Simulation summary

Calculations on Hf0.5Zr0.5O2 (polar orthorhombic Pca2₁) doped with Mg on 3.12% of the cation sublattice and charge-balanced by vacancies on 1.56% of O sites ((001)-oriented film at -1% biaxial strain, single Zr16Hf15MgO63 special quasirandom structure, lowest unconstrained polarization-switching path found for 32 formula units) with r2SCAN+rVV10 yield a volume per cation site (at the transition state) of 33.05 Å³ and a calculated band gap (at the transition state) of 4.21 eV. Calculations on ZrO2 (polar orthorhombic Pca2₁) doped with Zn on 3.12% of the cation sublattice and charge-balanced by vacancies on 1.56% of O sites ((111) film, -2% epitaxial strain, one Zr31ZnO63 SQS supercell) with r2SCAN+rVV10 yield a volume per cation site of 33.19 Å³, a mean polar displacement of the anions from their fluorite sites of 0.288 Å and a mean in-plane stress (positive if tensile) of -7.4 GPa. Calculations on antipolar orthorhombic HfO2 (space group Pbca) in which niobium substitutes for 6.25% of the cations and nitrogen for 3.12% of the anions (zero external stress, random alloy modelled by one Hf30Nb2O62N2 SQS) with r2SCAN+rVV10 yield a volume per cation site of 32.78 Å³. With r2SCAN+rVV10, we obtain for Pca21-phase ZrO2 doped with 6.25% Y and 3.12% Ce (cation-site basis) and containing 1.56% compensating O vacancies (O-site basis) (zero external stress, single Zr29Y2CeO63 SQS cell, concerted ferroelectric switching by O migration across the cation layers via Pbcm) a volume per cation site (at the transition state) of 33.78 Å³ and a calculated band gap (at the transition state) of 1.99 eV. Calculations on Ce-doped tetragonal Hf0.5Zr0.5O2 (P42/nmc) with 6.25% of the cation sites substituted (on a (111) polar-phase template at 0% epitaxial strain, in its own energetically favored orientation, one Hf15Zr15Ce2O64 quasirandom configuration) with r2SCAN+rVV10 yield a volume per cation site of 33.75 Å³ and a mean in-plane stress (positive if tensile) of 0.4 GPa. Calculations on polar orthorhombic (Pca21) Hf0.5Zr0.5O2 with Si on 6.25% of the cation sites (on a (001) polar-phase template at +2% epitaxial strain, in its own energetically favored orientation, one Hf15Zr15Si2O64 quasirandom configuration) with r2SCAN+rVV10 yield a volume per cation site of 34.39 Å³ and a mean in-plane stress (positive if tensile) of 4.4 GPa. Calculations on Pca2₁ ZrO2 with In on 12.5% and Nb on 12.5% of the cation sites (zero external stress, single Zr24In4Nb4O64 SQS cell, concerted ferroelectric switching by O migration across the cation layers via Pbcm) with r2SCAN+rVV10 yield a volume per cation site (at the transition state) of 32.98 Å³ and a calculated band gap (at the transition state) of 3.59 eV. Calculations on polar orthorhombic (Pca21) Hf0.5Zr0.5O2 with Y on 3.12% of the cation sites, Sc on 3.12% of the cation sites and compensating vacancies on 1.56% of the O sites (stress-free, one quasi-random Hf15Zr15YScO63 cell, uniform polarization reversal through the tetragonal structure) with r2SCAN+rVV10 yield a volume per cation site (at the transition state) of 33.64 Å³ and a calculated band gap (at the transition state) of 4.22 eV. Calculations on monoclinic (P21/c) ZrO2 with Al on 6.25% of the cation sites and Ta on 6.25% of the cation sites (clamped to the polar phase's (001) plane at -2% biaxial strain, in its own lowest orientation, one quasi-random Zr28Al2Ta2O64 cell) with r2SCAN+rVV10 yield a volume per cation site of 33.64 Å³ and a mean in-plane stress (positive if tensile) of -7.2 GPa. With r2SCAN+rVV10, we obtain for wz-AlN with B on 16.7% of all cation sites, added plane by plane to adjacent (0001) layers (stress-free conditions, Al40B8N48 computational cell, 48 formula units reversing polarization by the lowest-barrier unconstrained path located) a volume per cation site (at the transition state) of 20.14 Å³, a c/a ratio (at the transition state) of 1.576 and a calculated band gap (at the transition state) of 3.95 eV. Calculations on polar orthorhombic (Pca21) ZrO2 with Sr on 3.12% of the cation sites and compensating vacancies on 1.56% of the O sites ((001) film at 0% biaxial strain, one quasi-random Zr31SrO63 cell) with r2SCAN+rVV10 yield a volume per cation site of 34.15 Å³, a mean polar displacement of the anions from their fluorite sites of 0.282 Å and a mean in-plane stress (positive if tensile) of 0.0 GPa. Calculations on layered hexagonal (held flat) GaN with Mg on 8.33% of the cation sites and O on 8.33% of the anion sites (stress-free, one quasi-random Ga44Mg4N44O4 cell) with r2SCAN+rVV10 yield a volume per cation site of 22.19 Å³ and a c/a ratio of 1.398. Calculations on Pca21-phase HfO2 doped with 6.25% La and 6.25% Al (cation-site basis) and containing 3.12% compensating O vacancies (O-site basis) (fully relaxed, one Hf28La2Al2O62 SQS, lowest unconstrained polarization switching pathway found for 32 f.u.) with r2SCAN+rVV10 (remark: the polar phase is strongly distorted) yield a volume per cation site (at the transition state) of 33.59 Å³ and a calculated band gap (at the transition state) of 4.03 eV. Calculations on polar orthorhombic (Pca21) HfO2 with Y on 6.25% of the cation sites and compensating vacancies on 1.56% of the O sites (stress-free, one quasi-random Hf30Y2O63 cell) with r2SCAN+rVV10 yield a volume per cation site of 33.48 Å³ and a mean polar displacement of the anions from their fluorite sites of 0.272 Å. With r2SCAN+rVV10, we obtain for wurtzite GaN with Ca on 8.33% of the cation sites and Zr on 8.33% of the cation sites (stress-free, one quasi-random Ga40Ca4Zr4N48 cell, uniform polarization reversal through the layered hexagonal structure) a volume per cation site (at the transition state) of 23.44 Å³, a c/a ratio (at the transition state) of 1.376 and a calculated band gap (at the transition state) of 1.62 eV. Calculations on tetragonal (P42/nmc) Hf0.25Zr0.75O2 with Y on 12.5% of the cation sites and compensating vacancies on 3.12% of the O sites (stress-free, one quasi-random Zr21Hf7Y4O62 cell) with r2SCAN+rVV10 (remark: the tetragonal cell is distorted, and is tetragonal only on average) yield a volume per cation site of 33.77 Å³.